Simulation summary

The neutral Y self-interstitial (Y_i) in ScLuY2O6 (P-6m2) (cell size N_atoms = 30) was studied in DD-RSH-CAM (remark: doubtful: the moment doesn't fit the electron count, so bands are partly filled on this k-mesh), where its computed maximum gap around the Fermi energy equals 3.655 eV, its computed energy gap between occupied and unoccupied states equals 0.000 eV, its net spin magnetic moment per cell equals 0.500 Bohr magnetons and its largest local spin magnetic moment μ_spin equals 0.101 Bohr magnetons.
Within WC, Ru2SbAsS2 (P21) is found to have a computed energy band gap of 0.90 eV.